First-principles data

1. ZnGaInO4 in P2/m, no. 10, Hf–O defect pair (Hf_In–O_i), with its cations ordered, on the In site with 6 O neighbours at a mean 2.19 Å, net spin 1 μB at charge 0 and 0 μB at charge -1: HSE06 + one-dimensional multiphonon theory (remark: one charge is never the lowest (negative U); other routes probably dominate; such values missed their lab check badly, and real capture can be far faster) direct multiphonon electron capture cross-section at 300 K, charge state 0 1.1e-19 cm², direct multiphonon electron capture cross-section at 150 K, charge state 0 1.4e-20 cm², direct multiphonon electron capture cross-section at 450 K, charge state 0 2.9e-19 cm², electron capture coefficient Cn at 300 K by direct multiphonon capture, initial charge state 0 2.7e-12 cm³/s, Ea of the electron capture cross section around 300 K, defect initially in charge state 0 0.07 eV
2. β-Si3N4, H–H defect pair (H_i–H_i), net spin 1 μB at charge -1 and 0 μB at charge -2, in a metastable form at charge -1: DD-r2SCAN + one-dimensional multiphonon theory with HSE06 coupling (remark: one charge is never the lowest (negative U); the pair isn't bound at some charges; such values missed their lab check badly, and real capture can be far faster) direct multiphonon electron capture cross-section at 300 K, charge state -1 7.8e-22 cm²
3. monoclinic Ga2O3, Zr–vacancy defect pair (ZrGa–VGa), on the Ga site with 4 O neighbours at a mean 1.84 Å and the Ga site with 4 O neighbours at a mean 1.84 Å, net spin 1 μB at charge -1 and 0 μB at charge -2, in a metastable form at charge -1: HSE06 + one-dimensional multiphonon theory (remark: it has rearranged away from the named sites; one charge is never the lowest (negative U); the carrier changes its orbital on the way; such values missed their lab check badly, and real capture can be far faster) direct multiphonon electron capture cross-section at 300 K, charge state -1 6.9e-21 cm², direct multiphonon electron capture cross-section at 150 K, charge state -1 2.6e-22 cm², direct multiphonon electron capture cross-section at 450 K, charge state -1 6.9e-20 cm², electron capture coefficient Cn at 300 K by direct multiphonon capture, initial charge state -1 1.5e-13 cm³/s, Ea of the electron capture cross section around 300 K, defect initially in charge state -1 0.14 eV
4. m-HfO2, N–vacancy defect pair (NO–VO), on the O site with 4 Hf neighbours at a mean 2.20 Å and the O site with 4 Hf neighbours at a mean 2.20 Å, net spin 1 μB at charge 0 and 0 μB at charge -1, in a metastable form at charge 0: HSE06 + one-dimensional multiphonon theory (remark: such values missed their lab check badly, and real capture can be far faster) direct multiphonon electron capture cross-section at 300 K, charge state 0 1.3e-16 cm², direct multiphonon electron capture cross-section at 150 K, charge state 0 6.5e-17 cm², direct multiphonon electron capture cross-section at 450 K, charge state 0 2.5e-16 cm², electron capture coefficient Cn at 300 K by direct multiphonon capture, initial charge state 0 1.2e-09 cm³/s, Ea of the electron capture cross section around 300 K, defect initially in charge state 0 0.04 eV
5. 4H-SiC, C–F defect pair (CSi–FC), on the hexagonal site of Si and the quasi-cubic site of C, net spin 0 μB at charge +3 and 1 μB at charge +2, in a metastable form at charge +3: HSE06 + one-dimensional multiphonon theory (remark: the repulsion is overstated; such values missed their lab check badly, and real capture can be far faster) σp(T = 300 K) for direct multiphonon capture of a hole at a defect of charge +2 5.2e-22 cm², σp(T = 150 K) for direct multiphonon capture of a hole at a defect of charge +2 1.8e-23 cm², σp(T = 450 K) for direct multiphonon capture of a hole at a defect of charge +2 3e-21 cm², Cp (300 K, direct multiphonon capture, defect charge q = +2 before capture) 4.8e-15 cm³/s, thermal activation energy of σp near 300 K, hole capture by the defect in charge state +2 0.12 eV
6. alpha-Al2O3, C on the O site (CO), net spin 1 μB at charge +3 and 0 μB at charge +2: DD-r2SCAN + one-dimensional multiphonon theory with HSE06 coupling (remark: it has rearranged away from the named sites; the repulsion is overstated; such values missed their lab check badly, and real capture can be far faster) σp(T = 300 K) for direct multiphonon capture of a hole at a defect of charge +2 5e-24 cm²